First-principles data

Calculations on electrons in the conduction band of metacinnabar (HgS) with HSE06+SOC yield a maximum S²σ/τ at 300 K of 0.77 ×10¹⁰ W/(m K² s), a maximum S²σ/τ at 600 K of 2.2 ×10¹⁰ W/(m K² s) and a maximum S²σ/τ at 900 K of 4.3 ×10¹⁰ W/(m K² s).
With r2SCAN meta-GGA, we obtain for BaGa₂O₄ [Cmc2₁] (remark: signs depend on the cell's orientation) a piezoelectric constant d15 of -1.7 pC/N, a piezoelectric constant d24 of 0.8 pC/N, a piezoelectric constant d31 of 0.2 pC/N, a piezoelectric constant d32 of -5.6 pC/N and a piezoelectric constant d33 of 8.7 pC/N.
With r²SCAN+rVV10 and r²SCAN, we obtain for Se₃Sr [P-42₁m] an elastic tensor component C11 of 70.6 GPa, an elastic tensor component C12 of 41.0 GPa, an elastic tensor component C13 of 18.6 GPa, an elastic tensor component C33 of 73.6 GPa, an elastic tensor component C44 of 23.6 GPa and an elastic tensor component C66 of 41.9 GPa.
Calculations on positive charge carriers (holes) in AlO₄V [Cmcm] with r²SCAN+SOC yield a Seebeck coefficient α for a doping density of 1e+18/cm³ at 300 K of 593 μV/K, a Seebeck coefficient α for a doping density of 1e+19/cm³ at 300 K of 396 μV/K, a Seebeck coefficient α for a doping density of 1e+20/cm³ at 300 K of 208 μV/K and a Seebeck coefficient α for a doping density of 1e+21/cm³ at 300 K of 84 μV/K.
With r²SCAN+SOC, we obtain for positive charge carriers (holes) in BaC₂MgO₆ [R-3c] a maximum S²σ/τ at 300 K of 7.4 ×10¹⁰ W/(m K² s), a maximum S²σ/τ at 600 K of 19 ×10¹⁰ W/(m K² s) and a maximum S²σ/τ at 900 K of 27 ×10¹⁰ W/(m K² s).
With HSE06+SOC, we obtain for BaBiNa [P-62m] an intrinsic carrier concentration at 300 K of 1.6e+14 cm^-3, an intrinsic carrier concentration at 600 K of 6.6e+16 cm^-3 and an intrinsic carrier concentration at 900 K of 8e+17 cm^-3.
With r²SCAN+rVV10, we obtain for Pb2Bi2Te5 [P-3m1] an average on-site force constant of Pb of 73 N/m, an average on-site force constant of Bi of 64 N/m and an average on-site force constant of Te of 67 N/m.
With r2SCAN meta-GGA, we obtain for ClNZn₂ [Pna2₁] (remark: signs depend on the cell's orientation) a frequency-doubling coefficient d33 of -6.06 pm/V, a frequency-doubling coefficient d32 of 2.94 pm/V and a frequency-doubling coefficient d31 of 2.03 pm/V.
With r²SCAN and HSE06, we obtain for Gd₃La₁₃O₂₄ [C2] (remark: signs depend on the cell's orientation) a piezoelectric stress constant (e14) of 0.00 C m⁻², a piezoelectric stress constant (e16) of -0.01 C m⁻², a piezoelectric stress constant (e21) of -0.04 C m⁻², a piezoelectric stress constant (e22) of -0.05 C m⁻², a piezoelectric stress constant (e23) of -0.07 C m⁻² and a piezoelectric stress constant (e25) of 0.00 C m⁻².
With r²SCAN+SOC, we obtain for electrons in the conduction band of Ca₂LiN₃Si [P2₁/c] a maximum S²σ/τ at 300 K of 10 ×10¹⁰ W/(m K² s), a maximum S²σ/τ at 600 K of 17 ×10¹⁰ W/(m K² s) and a maximum S²σ/τ at 900 K of 23 ×10¹⁰ W/(m K² s).
Calculations on CoMoO₆Sr₂ [P-1] with HSE06 hybrid DFT yield an ε_inf of 4.89, an optical index n of 2.21, an optical anisotropy Δn of 0.008, a below-bandgap Fresnel reflectance of 0.142 and an electronic polarizability of 16.7 Å³ per formula unit.
Calculations on Y2ZrO5 [Pnma] with r2SCAN meta-GGA yield a centre of the most intense infrared absorption band of 309 cm⁻¹, a highest infrared intensity among the vibrational modes of 1668 km/mol, a total infrared absorption intensity of 7787 km/mol and a maximum polar-mode LO frequency ω_LO of 674 cm⁻¹.
With r2SCAN meta-GGA, we obtain for BaO₁₀Sc₂Si₃ [P2₁/m] an RMS atomic displacement (Ba, a axis, 298 K) of 0.086 angstrom, a u_rms(Ba) along b at 298 K of 0.089 angstrom, an rms displacement of Ba along c at 298 K of 0.075 angstrom, an RMS atomic displacement (Sc, a axis, 298 K) of 0.070 angstrom, a u_rms(Sc) along b at 298 K of 0.068 angstrom and an rms displacement of Sc along c at 298 K of 0.065 angstrom.
Calculations on CrMo2Se2S4 [R3m] with r²SCAN+rVV10 yield an atomic volume of 18.7 A^3/atom.
Calculations on O₂Ta [I4₁/a] with HSE06+SOC yield an undoped electrical conductivity over relaxation time at 600 K of 0.00045 ×10¹⁸ per Ω m s and an undoped electrical conductivity over relaxation time at 900 K of 0.025 ×10¹⁸ per Ω m s.
Calculations on BaFS [C2/m] (at 300 K) with r2SCAN meta-GGA yield a phonon frequency at 50% of cumulative κ_lat (grain size 100 nm) of 61 cm⁻¹ and a phonon frequency at 90% of cumulative κ_lat (grain size 100 nm) of 197 cm⁻¹.